First-principles data

ordered Sc0.25Al0.75N (space group Amm2) by optPBE-vdW => highest zone-center phonon frequency of the computed cell 787.6 1/cm
ordered Rb0.5K0.5AuC2 (space group P-4m2) by LDA => highest zone-center phonon frequency of the computed cell 2034 1/cm, ΔE_mix vs. P42/mmc KAuC2 and P42/mmc RbAuC2 -2.551 meV/atom
In2Al4As3PSb2 (space group C2) by r²SCAN => highest zone-center phonon frequency of the computed cell 375.9 1/cm, ΔE_mix vs. Imm2 InAl2P2Sb and Imm2 InAl2As2Sb 0.166 meV/atom
Cd2HgSeS2 (space group Imm2) by SevenNet-0+D3(BJ) (machine-learned potential) => highest zone-center phonon frequency of the computed cell 273.4 1/cm
SrFeOsO6 (space group P312) by AM05 (remark: doubtful) => highest zone-center phonon frequency of the computed cell 695.6 1/cm, largest single-site spin moment (m_max) 1.272 μB, ΔE_mix vs. P-31m SrOs2O6 and P-31m SrFe2O6 -76.64 meV/atom
ordered Ba0.5Ca0.5Te (space group P4/mmm) by GGA-PBEsol => highest zone-center phonon frequency of the computed cell 136.0 1/cm
Sr2TlInBr2Cl4 (space group P1) by r²SCAN => highest zone-center phonon frequency of the computed cell 222.9 1/cm, ΔE_mix vs. R3 Sr2TlInBr6 and R3 Sr2TlInCl6 -0.145 meV/atom
K2PdClBr3 (space group Amm2) by MACE-MPA-0 (machine-learned potential) => highest zone-center phonon frequency of the computed cell 286.7 1/cm
TiMoNbC3 (space group C2) by PET-OMat-S (machine-learned potential) => highest zone-center phonon frequency of the computed cell 695.0 1/cm
CuInSO (space group C2/m) by r2SCAN+D3(BJ) => highest zone-center phonon frequency of the computed cell 610.3 1/cm, ΔE_mix vs. R-3m CuInO2 and R-3m CuInS2 46.12 meV/atom
cubic perovskite CsMgCl3 by GGA-PBEsol => highest zone-center phonon frequency of the computed cell 277.0 1/cm
KAuC2 (space group P4/mmm) by GGA-PBEsol => highest zone-center phonon frequency of the computed cell 1990 1/cm